First-principles data

Task: estimate the PBE result for AlScBi2O6 [P4/mmm].
Answer: volume 12.1 Å^3/atom

Task: estimate the PBEsol result for Fe5CoNi2B8 [Pm].
Answer: volume 7.7 Å^3/atom